First-principles data

Within PBEsol, orthorhombic CsPbBr₃ (-2.4% uniaxial strain along [010]) is found to have an onset of strong absorption (10 per μm) of 3.674 eV, a reflectance at 589 nm of 15.72 %, a refractive index at 589 nm of 2.314, an extinction coefficient at 589 nm of 0.000, a refractive index at 193 nm of 1.134 and an extinction coefficient at 193 nm of 0.896.
KTaF6 (R-3m) was studied in DD-r2SCANH, where its onset of strong absorption (10 per μm) equals 12.64 eV, its reflectance at 589 nm equals 2.366 %, its refractive index at 589 nm equals 1.363, its extinction coefficient at 589 nm equals 0.000, its refractive index at 193 nm equals 1.405 and its extinction coefficient at 193 nm equals 0.000.
Within HSE06, Ba3MoO6 (C2/m) is found to have an onset of strong absorption (10 per μm) of 4.171 eV, a reflectance at 589 nm of 15.33 %, a refractive index at 589 nm of 2.287, an extinction coefficient at 589 nm of 0.000, a refractive index at 193 nm of 1.644 and an extinction coefficient at 193 nm of 0.643.
YInCu₂Te₄ (P2/m, no. 10) was studied in r2SCAN, where its onset of strong absorption (10 per μm) equals 1.533 eV, its reflectance at 589 nm equals 36.23 %, its refractive index at 589 nm equals 3.599, its extinction coefficient at 589 nm equals 1.194, its refractive index at 193 nm equals 1.444 and its extinction coefficient at 193 nm equals 2.100.
Within PBEsol, HfZr₃O₈ (I4̄2m, no. 121) (-0.75% biaxial strain in the (100) plane) is found to have an onset of strong absorption (10 per μm) of 4.497 eV, a reflectance at 589 nm of 17.65 %, a refractive index at 589 nm of 2.449, an extinction coefficient at 589 nm of 0.000, a refractive index at 193 nm of 2.688 and an extinction coefficient at 193 nm of 0.997.
Sr₂SH₂ (P3̄m1, no. 164) (+2.25% shear strain between [1-100] and [0001]) was studied in sX-LDA, where its onset of strong absorption (10 per μm) equals 3.717 eV, its reflectance at 589 nm equals 12.19 %, its refractive index at 589 nm equals 2.072, its extinction coefficient at 589 nm equals 0.000, its refractive index at 193 nm equals 2.246 and its extinction coefficient at 193 nm equals 1.165.
Within revM06, Al₃BNP₃ (Cm, no. 8) (-1% biaxial strain in the (010) plane) is found to have an onset of strong absorption (10 per μm) of 4.309 eV, a reflectance at 589 nm of 21.15 %, a refractive index at 589 nm of 2.703, an extinction coefficient at 589 nm of 0.000, a refractive index at 193 nm of 3.806 and an extinction coefficient at 193 nm of 1.780.
Within PBEsol, Ga₄AlP₂As₃ (Imm2, no. 44) (+2.4% biaxial strain in the (010) plane) is found to have an onset of strong absorption (10 per μm) of 1.952 eV, a reflectance at 589 nm of 39.16 %, a refractive index at 589 nm of 4.246, an extinction coefficient at 589 nm of 0.628, a refractive index at 193 nm of 1.086 and an extinction coefficient at 193 nm of 2.582.